[PBE] Ga2AlN2As [I-4m2, #119]: ρ_calc = 5.112 g/cm³, nearest-neighbor distance averaged over all atoms = 2.062 Å, lattice constant a = 3.491 Å, c = 14.36 Å, average Al-site bond length (4 nearest neighbors) = 1.963 Å